Task: estimate the hybrid DFT (HSE06) result for a thin (101)-oriented layer of V8Pt intermetallic (≈11-Å-thick layer, film plane {310} in the underlying cubic frame).
Answer: calculated band gap 0.00 eV

Q: What does vdW-DF3-opt1 give for the (100) surface of CaMgPd (space group Pnma) (14.5 Å film) (remark: doubtful: it includes the strain energy of another functional's geometry)?
A: The γ_surf is 1.16 J m-2.